CoCl2(10-14), reaction Co(acac)2* → Co vacancy + Co(acac)2(g) at a top Co atom (originally bonded to 5 Cl), 1.49 nm² surface cell by RPBE//r2SCAN+rVV10 (remark: not checked against measurements; another spin state is close in energy; its electronic state is in doubt) → desorption energy of the etch product -1.20 eV
tetragonal (P42/nmc) ZrO2 co-doped with 6.25 at.% Si and 6.25 at.% Ti (cation basis), σ = 0, single SQS configuration, Zr28Si2Ti2O64 by r2SCAN (remark: not checked against measurements; the tetragonal cell is distorted, and is tetragonal only on average) → calculated band gap (counting any defect levels) 3.39 eV
reaction HfF(NH2)⁺(g) → Hf(NH2)(g) + F⁺(g) by ωB97M-V//ωB97X-D3(BJ) (remark: not checked against measurements) → dissociation energy at 0 K 17.27 eV
gas-phase dissociative ionization e⁻ + Zr(NH2)3(NMe2) → Zr(NH2)2(NMe2) + NH2⁺ + 2 e⁻ by r2SCAN-D4//ωB97X-D3(BJ) (remark: not checked against measurements) → thermochemical threshold energy at 0 K 15.08 eV
transition state 2 of the aqueous-phase Ti(OH)2F-OTi(OH)3 + HF reaction (Ti–O scission, cluster model of TiO2), 3 further explicit waters, etchant at 1 mol/L, a path on which the metal first binds the new group; at this point: H transfer by B3LYP-D4/C-PCM → Ti-O distance (bond to the leaving group) 2.027 Å, magnitude of the imaginary frequency 731 cm-1
CuAu-ordered GaAlAs2 (space group P-4m2), In on Al's site, an ordered alloy by r2SCAN with HSE06 band edges → only stable charge 0.00 e
hexagonal Rh7B3 (space group P63mc), DFT-r2SCAN optimised crystal structure by LAK + Boltzmann transport with a constant relaxation time (remark: the same calculation in r2SCAN missed its lab check on Hall coefficients for a constant mean free path) → ordinary weak-field Hall coefficient at 295 K (negative if electron-like) (field along a) 0.292 ×10⁻¹⁰ m³/C, ordinary weak-field Hall coefficient at 295 K (negative if electron-like) (field along c) 7.18 ×10⁻¹⁰ m³/C, ordinary weak-field Hall coefficient at 295 K (negative if electron-like) (averaged over directions) 2.59 ×10⁻¹⁰ m³/C
AlN(0001) with every outermost Al atom capped, 75% by NH2 and 25% by NH3, reaction N-H* + Mo(cht)(CO)3 → N-Mo(CO)3(cht·H)* (Mo(cht)(CO)3 = tricarbonyl(cycloheptatriene)molybdenum), 1.00 nm² supercell by r2SCAN+rVV10 (remark: the polar slab has an unscreened field) → H-C distance at the transition state (a bond that the reaction forms) 1.21 Å, Mo-N distance at the transition state (a bond that the reaction forms) 4.17 Å, N-H distance at the transition state (a bond that the reaction breaks) 1.63 Å, lower bound on the transition state's imaginary frequency 193 cm-1
cubic InAs (space group F-43m), Sn_In at the (111) intrinsic stacking fault, in the q = +1 charge state by r2SCAN (VASP) → Bader charge of Sn (on the site nearest the fault plane) 0.8 e, shortest Sn-As distance (on the site nearest the fault plane) 2.642 Å, displacement of Sn off its site (on the site nearest the fault plane) 0.00 Å, Bader charge of Sn (far from the fault) 0.8 e, shortest Sn-As distance (far from the fault) 2.643 Å, displacement of Sn off its site (far from the fault) 0.01 Å
wurtzite AlN with Sc on 29.2% of the cation sites, stress-free, one quasi-random Al34Sc14N48 cell, single domain by r2SCAN → elastic constant C11 322 GPa, elastic constant C12 145 GPa, elastic constant C13 129 GPa, elastic constant C33 237 GPa, elastic constant C44 104 GPa
4H-SiC, (O_C + V_Si) complex, C_h–Si_k site pair, total magnetization 2 μ_B (q = 0) and 1 μ_B (q = -1) by DD-r2SCAN (remark: such values missed their lab check) → emission width at 0 K (electron capture at charge 0) 0.37 eV, emission width at 0 K (hole capture at charge -1) 0.38 eV
the aqueous cleavage of the In-P bond of In(OH)2(H2O)-PH2 (a cluster model of InP) by water (helped by NH3), 3 further explicit waters, etchant at 1 mol/L, hydrolysis by ωB97M-V/C-PCM//B3LYP-D4 (remark: this method missed its lab check; the metal has fewer neighbors than in many solids, so may react far more easily than its film; the metal may hold too few waters; ωB97M-V's barriers on metals are below measured ones) → Gibbs energy barrier at 25 °C (largest rise from the reactants or any minimum reached first, even off the path) 105.8 kJ/mol, log10 of the Eyring rate per bond in s⁻¹ (25 °C, 1 mol/L of etchant) -5.8
gaseous FeH2(CO), name: carbonyldihydridoiron by ωB97M-V without VV10//ωB97X-D3(BJ) (remark: a ground state's spin is unsure) → dipole moment 3.23 D
aqueous conversion of [VOCl2(H2O)3] (distorted octahedral, doublet) to [VOCl2(H2O)2] (square pyramidal, doublet), balanced with H2O(l) by r2SCAN-D4/SMD//B3LYP-D4 with no outer waters (remark: not checked against measurements) → standard Gibbs energy change at 25 °C 0.6 kJ/mol
a CuInP2S6-type monolayer of CuInP2Se6, relaxed from a polar start, dipole pointing up by PBEsol (remark: not checked against measurements) → lattice constant 6.366 Å, thickness between its outer atomic planes 3.48 Å, out-of-plane 2D polarization (positive upward) 2.800 pC/m, electrostatic potential step (vacuum above minus below) 0.316 V
gas-phase dissociative ionization e⁻ + AlMeBr → AlBr⁺ + CH3 + 2 e⁻ by CCSD(T)//ωB97X-D3(BJ) (remark: not checked against measurements) → thermochemical threshold energy at 0 K 10.50 eV